Simulation summary

| Formula | Symmetry | System | Method | Remark | ΔE_sub [eV] |
|---|---|---|---|---|---|
| cubic SrNiO3 | - | substitutional zinc impurity at the nickel site, 1 out of 8 | AM05 | doubtful: it includes the strain energy of another functional's geometry | -0.4 |
| S2 Se2 Sn1 Zr1 | #156 | substitutional arsenic impurity at the sulfur site (next to 3 Zr), 1 out of 8 | PET-OMAD-S+D3(BJ) (machine-learned potential) | - | 2.5 |
| LaSc2In3 | P4/mmm | Ti substituting for Sc, 1 in 8 | PBEsol | - | 1.0 |
| Cd5 Mg1 S2 Se4 | #146 | substitutional zinc impurity at the cadmium site (next to 1 S and 3 Se), 1 out of 10 | HSE06 | doubtful: it includes the strain energy of another functional's geometry | -0.2 |
| Ta2Ru | P-3m1 | Au substituting for Ru, 1 in 12 | LDA | doubtful: it includes the strain energy of another functional's geometry | 1.5 |
| Au1 Cu1 Ni2 Sn4 | #164 | substitutional bismuth impurity at the tin site (next to 3 Cu and 3 Ni), 1 out of 16 | PBEsol | - | 0.5 |
| inverse perovskite Sr3SnO | - | substitutional silver impurity at the strontium site, 1 out of 24 | LDA | doubtful: it includes the strain energy of another functional's geometry | 1.9 |
| Ba3 In4 Sr2 | #164 | substitutional hafnium impurity at the strontium site, 1 out of 8 | SG4 | doubtful: it includes the strain energy of another functional's geometry | 1.7 |
| LaYRuPd | F-43m | Ag substituting for Ru, 1 in 8 | MS0 | doubtful: it includes the strain energy of another functional's geometry | -0.5 |
| Ba1 Ca1 In1 Zn1 | #216 | substitutional zirconium impurity at the calcium site, 1 out of 8 | PBEsol | doubtful | 1.1 |
| orthorhombic CaGe2O5 | - | substitutional cadmium impurity at the calcium site, 1 out of 4 | LDA | doubtful: it includes the strain energy of another functional's geometry | 5.0 |
| Hg1 S4 Te2 Zn5 | #146 | substitutional chlorine impurity at the sulfur site (site 1 of 2), 1 out of 8 | LDA | doubtful: it includes the strain energy of another functional's geometry | 0.6 |
| Co3Si | P63/mmc | Mg substituting for Co, 1 in 18 | r²SCAN | - | 0.9 |
| Ca1 Sc1 Zn4 | #216 | substitutional silver impurity at the zinc site, 1 out of 16 | LDA | doubtful: it includes the strain energy of another functional's geometry | 0.1 |
| CuAu-type NbIr | - | substitutional tantalum impurity at the niobium site, 1 out of 16 | MACE-MPA-0 (machine-learned potential) | - | -0.2 |
| Al5 As5 In2 Sb2 | #8 | substitutional lead impurity at the indium site (site 2 of 2), 1 out of 6 | rev-vdW-DF2 | doubtful: it includes the strain energy of another functional's geometry | 1.2 |